Calculated properties

At the r²SCAN level, a neutral N self-interstitial (N_i) in Ga5AlN6 (C222) (24-atom supercell, referenced to the pure elements) shows a formation energy of 4.85 eV. According to PBEsol, neutral antisite Ag on the S sublattice (Ag_S) (5-fold site) in Ag3Bi3ZrS8 (R-3m) (periodic cell with 30 atoms) has a mean outward shift of the defect site's first shell of neighbours of -0.006 Å and a largest shift of a host atom of 0.564 Å. According to PBEsol, the (110) surface of Hf5Ru4In (P4/mmm) (4.5 Å film) has a work function of 4.21 eV. According to vdW-DF3-opt1, In2Ga3AlSb6 (P-4m2) (remark: doubtful: it includes the strain energy of another functional's geometry) has a formation energy of -0.10 eV per atom. According to r²SCAN, the (001) surface of BiGaO3 (Pcca) (14.9 Å film) has a calculated smallest direct gap of 2.295 eV. According to rev-vdW-DF2, a neutral N self-interstitial (N_i) in MgZr3N (Cmcm) (periodic cell with 30 atoms) has a density of states within about 0.4 eV of the Fermi level of 0.639 states/eV per atom. At the HSE06 level, a neutral Zr-site vacancy (V_Zr) in HfZrTi4N6 (P3m1) (48-atom supercell, referenced to the pure elements) (remark: doubtful: it includes the strain energy of another functional's geometry) shows a formation energy of 2.54 eV. At the HSE06 level, wolframite-type ScNbO4(110) (P2/c) (t_film = 11.0 Å) shows an ionization energy of 7.47 eV. At the r²SCAN+D3(BJ) level, a free-standing 2D crystal of SnTiNb2S8 (C2) (2-layer slab) (remark: doubtful: the cells may differ in a second way, such as a distortion that only some of them made, so their differences needn't come from the stated change) shows a mean distance to the nearest neighbour of 2.430 Å. At the M08-HX level, Na2AgAsS4 (Pmn21) shows a median energy of the optical transitions of 9.964 eV. According to PBEsol, TiAuZn2(110) (F-43m) (t_film = 4.4 Å) has a work function of 4.47 eV. At the PET-OMat-S (machine-learned potential) level, As substituting for Au in TiAu4 (C2/m) (1 in 24) shows a substitution energy of 0.82 eV. At the SCAN level, Na on the Ca site (Na_Ca) in CaPt4Si2 (P42/mnm) (1 in every 4 substituted) shows a density of states within about 0.4 eV of the Fermi level of 0.386 states/eV per atom. According to LDA, the neutral O interstitial (O_i) in SnPt3SSe7 (P3m1) (48-atom supercell, referenced to the pure elements) (remark: doubtful: it includes the strain energy of another functional's geometry) has a formation energy of -1.18 eV. At the HSE06 level, YSi2(10-11) (P6/mmm) (t_film = 10.4 Å) shows a density of states within about 0.2 eV of the Fermi level of 0.370 states/eV per atom. At the r²SCAN level, VCr3Fe10 (Amm2) (remark: doubtful) shows a magnetic moment of 1.51 μB per atom. According to HSE12, the (11-20) surface of Mg4IrPdIn2 (P-6m2) (11.5 Å film) has a calculated band gap of 0.00 eV. According to TPSS, Hf on the Ti site (Hf_Ti) (7-fold site) in Ti5Te4 (I4/m) (1 in every 15 substituted) has a density of states within about 0.4 eV of the Fermi level of 0.883 states/eV per atom. At the r²SCAN+D3(BJ) level, L12 VRh3(111) (t_film = 6.5 Å) shows a calculated band gap of 0.00 eV. At the r²SCAN level, Cl on the S site (Cl_S) in RhBiS2 (R-3m) (1 in every 14 substituted) shows a lattice constant a of 3.541 Å, a lattice constant c of 24.36 Å, a mean distance from the doped site to its 3 nearest neighbours of 2.493 Å and a change in volume per atom of 0.856 %. At the SevenNet-l3i5 (machine-learned potential) level, NiSn2 (Fm-3m) shows a bulk modulus of 76 GPa. At the r²SCAN level, a (110) surface slab of RhNiAl2 (thickness ≈ 12 Å, Co substituted for the outermost Al) shows a work function of 4.79 eV. According to BEEF-vdW, Pd3Cu(0001) (P63/mmc) (t_film = 4.4 Å) has a surface energy of 1.29 J/m². At the HISS level, a neutral O-site vacancy (V_O) (4-fold site) in CaCr2HfO6 (R3) (periodic cell with 40 atoms) shows a calculated widest gap near the Fermi level of 3.449 eV, a calculated gap between filled and empty levels of 3.449 eV, a net spin moment of the cell of 0.000 μB and a largest spin moment on one atom of 2.994 μB. At the optB88-vdW level, Ge substituting for Al (7-fold site) in Mg3Ag2Al7 (R-3m) (1 in 28) (remark: doubtful) shows a density of states within about 0.4 eV of the Fermi level of 0.339 states/eV per atom. At the PBEsol level, neutral antisite vanadium on the Mn sublattice in Mn2V2O7 (P-1) (66-atom supercell, referenced to the pure elements) shows a formation energy of -1.29 eV. According to r²SCAN, a (100) surface slab of LaAuGaAl2 (film thickness ca. 9 Å, Miller indices {100} in the underlying tetragonal lattice, Sn substitution at the outermost Al positions) has a work function of 4.08 eV. According to LDA, PtAuAg2(11-20) (P-6m2) (t_film = 4.2 Å) has a work function of 4.94 eV. According to r²SCAN, Sr on the Ba site (Sr_Ba) in Ba2IrGaN (P4/mmm) (1 in every 12 substituted) has a density of states within about 0.4 eV of the Fermi level of 0.579 states/eV per atom. At the PBEsol+DMFT level, TaCrB4 (P6/mmm) shows a largest lasting moment of a d shell in the paramagnet of 1.001 μB, a largest instantaneous moment of a d shell of 2.131 μB and a mass enhancement of the quasiparticles of 1.865. At the PBEsol level, a neutral V vacancy in V2Fe3Ge (P63/mmc) (36-atom cell) (remark: doubtful) shows a density of states within about 0.4 eV of the Fermi level of 1.090 states/eV per atom, a spin polarisation near the Fermi level of 6.38 %, a net spin moment of the cell of 26.06 μB and a largest spin moment on one atom of 1.533 μB. At the HSE12s level, Al2MoO6(100) (P42/mnm) (t_film = 9.0 Å) shows an ionization energy of 8.70 eV.